HSE06@PBE gives Sn2Ge3SiN8 in C2 a computed widest gap near the Fermi level of 2.383 eV and a computed gap between filled and empty levels of 2.383 eV.
LDA predicts that the (110) surface of zinc-blende InSb in F-43m (7.0 Å film) has an ionization potential of 4.71 eV. In experiments on it, the ionisation energy is 4.77 eV (single crystal, (110) face, 300 K, p-type, 5e14 cm-3, photoelectric emission).
GGA-PBE predicts that the (100) face of zinc tin nitride (ZnSnN₂) in Pca2₁ (5.9 Å thick film) has an electron affinity of 4.61 eV.
rVV10 gives a (0001) film of CoCu2 (about 13 Å thick ({111} on the underlying cubic axes)) a density of states within about 0.2 eV of the Fermi level of 0.842 states/eV per atom, a spin polarisation near the Fermi level of -57.67 % and a largest spin moment on one atom of 1.595 μB.